Compound & Symmetry & System & Theory & Result \\
\hline
Zn6S3Se2Te & C222, No. 21 & - & HSE06 & a 5.640 Å; b lattice parameter 16.86 Å; unit cell dimension c 5.643 Å \\
rock-salt KCl & Fm-3m & O substituting for Cl, 6.25% O & r2SCAN & a 6.251 Å; mean dopant-site bond length (CN = 6) 2.973 Å; relative change in volume per atom -1.859 % \\